DFT results

DFT (r2SCAN) run on Ru₅Zn₂B₄ (space group #55) finished: CIE L* = 76, CIELAB a* = 1, CIE b* = 2, chroma in the CIE L*a*b* colour space = 2
DFT (r2SCAN) run on LuPdZn (space group #189) finished: E_f = -0.8 eV per atom